Computed values

r2SCAN+U gives CrMn6O7 (P4_2/mmc) a calculated least direct gap of 1.39 eV.

r2SCAN+U+rVV10 gives Cu2O5Se (P4_12_12) a calculated least direct gap of 1.74 eV.

HSE06 gives FeLiSe2 (P4_2/mcm) a calculated least direct gap of 1.61 eV.

r2SCAN gives (AsF3)(BF3) (P21/c) a calculated least direct gap of 6.69 eV.

r2SCAN gives AlInAg2O4 (Pbcn) a calculated least direct gap of 1.35 eV.

r2SCAN+rVV10 gives ZnSbCl7 (P-1) a calculated least direct gap of 2.25 eV.

r2SCAN+U predicts that Li2CuO2 (Immm) has a calculated least direct gap of 2.35 eV.

HSE06 predicts that Cs3Au3Bi2 (C2/m) has a calculated least direct gap of 1.49 eV and a calculated band gap with spin-orbit coupling of 1.21 eV.

HSE06 predicts that TiGeO3 (R-3) has a calculated least direct gap of 2.40 eV and a calculated band gap with spin-orbit coupling of 1.91 eV.

HSE06 predicts that Mn3Ac2O9 (I23) has a calculated least direct gap of 3.30 eV.

r2SCAN gives Be2Zn3O5 (C2) a calculated least direct gap of 2.75 eV.

HSE06 predicts that Ac2RaO4 (Cmcm) has a calculated least direct gap of 4.12 eV, a density of 8.65 g/cm³ and an energy above competing phases of 45 meV/atom.